BEEF-vdW on rev-vdW-DF2 geometries run on alpha-phase Al2O3 with a clean exposed (1-102) plane, ordered monolayer of the phosphonic acid C12H27O3P (R-PO(OH)2 → RPO3H* + H*, R = dodecyl, H* on a surface anion) (remark: this kind of calculation missed its lab check; at one density or more, protons moved, so the layer isn't quite the equation's product) finished: surface density that minimises the energy per molecule, of the two values 2.74 and 4.11 = 2.74 molecules/nm²
rev-vdW-DF2 run on clean titanium (0001) surface, ordered monolayer of the phosphonic acid C18H39O3P (R-PO(OH)2 → RPO3H* + ½ H2, R = octadecyl) (remark: this kind of calculation missed its lab check; r2SCAN+rVV10's magnetism here may be an artefact; at one density or more, without spin, though the layer may be magnetic; at one density or more, a packing that reacted further is lower, so the layer may not last; at one density or more, a packing with broken molecules is lower, so the layer may not last) finished: surface coverage that minimizes the energy per molecule (out of 3.37, 3.85 and 4.49) = 4.49 molecules/nm²
rev-vdW-DF2 run on bare RuAl(110), ordered monolayer of the sulfonic acid C12H26O3S (R-SO3H → RSO3* + ½ H2, R = dodecyl) (remark: this kind of calculation missed its lab check; r2SCAN+rVV10's magnetism here may be an artefact) finished: surface density that minimises the energy per molecule, of the two values 3.19 and 3.99 = 3.19 molecules/nm²
r2SCAN+rVV10 on rev-vdW-DF2 geometries run on clean aluminum (111) surface, ordered monolayer of the phosphonic acid C11H23O3P (R-PO(OH)2 → RPO3H* + ½ H2, R = undec-10-enyl) (remark: this kind of calculation missed its lab check) finished: surface coverage that minimizes the energy per molecule (out of 3.63, 4.15 and 4.84) = 3.63 molecules/nm²
optB88-vdW on rev-vdW-DF2 geometries run on uncovered (110) surface of SnO2 with the rutile structure, ordered monolayer of the carboxylic acid C7H6O2 (R-COOH → RCOO* + H*, R = phenyl, H* on a surface anion) (remark: this kind of calculation missed its lab check; sensitive to the slab's thickness) finished: surface coverage that minimizes the energy per molecule (out of 2.33, 3.11 and 4.66) = 2.33 molecules/nm²
BEEF-vdW on rev-vdW-DF2 geometries run on adsorbate-free monoclinic ZrO2(-111) surface, ordered monolayer of the amine C10H6F17N (R-NH2 → RNH2*, R = 1H,1H,2H,2H-perfluorodecyl) (remark: this kind of calculation missed its lab check) finished: surface density that minimises the energy per molecule, of the two values 2.25 and 3.38 = 2.25 molecules/nm²
r2SCAN+rVV10 on rev-vdW-DF2 geometries run on pristine (10-10) face of AlN, ordered monolayer of the phosphonic acid C12H11O3P (R-PO(OH)2 → RPO3H* + H*, R = biphenyl-4-yl, H* on a surface anion) (remark: this kind of calculation missed its lab check; at one density or more, protons moved, so the layer isn't quite the equation's product; at one density or more, the molecules pull a cation off the surface, and may etch it) finished: surface coverage that minimizes the energy per molecule (out of 2.59, 3.24 and 4.32) = 3.24 molecules/nm²
optB88-vdW on rev-vdW-DF2 geometries run on pristine (110) face of NiAl, ordered monolayer of the amine C18H39N (R-NH2 → RNH2*, R = octadecyl) (remark: this kind of calculation missed its lab check) finished: surface density that minimises the energy per molecule, of the two values 3.46 and 4.33 = 4.33 molecules/nm²
BEEF-vdW on rev-vdW-DF2 geometries run on clean tungsten (110) surface, ordered monolayer of the alcohol C10H5F17O (R-OH → RO* + ½ H2, R = 1H,1H,2H,2H-perfluorodecyl) (remark: this kind of calculation missed its lab check) finished: surface coverage that minimizes the energy per molecule (out of 2.36, 2.83 and 3.54) = 2.83 molecules/nm²
rev-vdW-DF2 run on clean tantalum (110) surface, ordered monolayer of the phosphonic acid C6H6F9O3P (R-PO(OH)2 → RPO3H* + ½ H2, R = 1H,1H,2H,2H-perfluorohexyl) (remark: this kind of calculation missed its lab check) finished: surface coverage that minimizes the energy per molecule (out of 2.61, 3.26 and 3.72) = 2.61 molecules/nm²
optB88-vdW on rev-vdW-DF2 geometries run on clean platinum (111) surface, ordered monolayer of the phosphonic acid C18H39O3P (R-PO(OH)2 → RPO3* + H2, R = octadecyl) (remark: this kind of calculation missed its lab check) finished: surface coverage that minimizes the energy per molecule (out of 3.75, 4.28 and 5) = 4.28 molecules/nm²
r2SCAN+rVV10 on rev-vdW-DF2 geometries run on bare θ-TaN(0001), ending in Ta, ordered monolayer of the amine C4H11N (R-NH2 → RNH2*, R = butyl) (remark: this kind of calculation missed its lab check) finished: surface coverage that minimizes the energy per molecule (out of 3.84, 4.48 and 5.38) = 3.84 molecules/nm²